- Sc₄Se₄TeS [#12]: r²SCAN+rVV10 density 4.382 g/cm³, mean NN distance 2.654 angstrom, a-axis length 19.04 angstrom, length of lattice vector b 3.884 angstrom, c lattice constant 6.766 angstrom, β (conventional cell) 96.83 deg
- Be₂F₃I [#8], [010] axis strained uniaxially by +1.5%: HSE06+D3 computed lowest direct band-gap energy E_dir 6.053 eV, elastic strain energy 1.298 meV atom⁻¹, σ_uniaxial (tensile > 0) 1.527 GPa